| Crystal | Space group | Case | Method | Work function Φ [eV] |
|---|---|---|---|---|
| WC-type tantalum arsenide (11-20) surface | - | - | r²SCAN+rVV10 | 4.37 |
| SrRh2B2 (111) surface | Fddd | - | DFT-r2SCAN | 2.64 |
| La2Ir (211) surface | I4/mcm | - | DFT-PBE | 2.70 |
| NaTa3N4 (0001) surface | P-3m1 | - | DFT-PBE | 2.27 |
| LuSbTe | P4/nmm | (001) surface | r²SCAN+rVV10 | 5.59 |
| ThRhBC (210) surface | P4/nmm | - | DFT-r2SCAN | 3.04 |
| Pt3Si (111) surface | Pm-3m | - | DFT-PBE | 5.30 |
| LaIrGe (001) surface | P4/nmm | - | r²SCAN+rVV10 | 2.41 |
| tetragonal pentatungsten trisilicide (321) surface | - | - | DFT-r2SCAN | 4.45 |
| La4Lu (101) surface | I4/m | - | r²SCAN+rVV10 | 2.88 |
| BaIn2As2 (10-10) surface | P6_3/mmc | - | r²SCAN+rVV10 | 3.22 |
| La2Ir3Al (10-11) surface | R-3m | - | DFT-PBE | 2.95 |
| Mg2Ga (113) surface | I4/mmm | - | DFT-r2SCAN | 3.78 |
| Pd3PbH | Pm-3m | (110) surface | r²SCAN+rVV10 | 4.49 |
| HfInB (0001) surface | P-3m1 | - | DFT-r2SCAN | 4.08 |
| LaCu2Si2 | I4/mmm | (103) surface | DFT-r2SCAN | 3.83 |